DFT (r2SCAN) gives terbium mononitride (TbN) (Fm3̄m) a formation energy of -1.9 eV per atom. In experiments on TbN (Fm-3m), the formation enthalpy is -332 kJ/mol (rock salt).
DFT (r2SCAN) predicts that RbAs2F7 (C2/m) has a formation energy of -2.4 eV per atom.
hybrid DFT (HSE06) gives cubic K2LiAlF6 (Fm-3m) a computed least direct gap of 10.22 eV.
DFT (r2SCAN) predicts that Rb₂CdO₂ (Ibam) has a volume of 21 Å³ per atom.
DFT (r2SCAN) gives KYPt₂As₂ (P6₃/mmc) (no spin) a volume of 23 Å³ per atom.
DFT (r2SCAN) gives La₂NiSn₄ (Amm2) a magnetic moment of 0.0 μB per atom.
r2SCAN+U predicts that MnTiVO₄ (P4₁22) has a magnetic moment of 0.0 μB per atom.
PBE linear response, mean field predicts that D03 Fe₃Ni (transition: Curie) has a mean-field Curie temperature by linear response of 1566 K.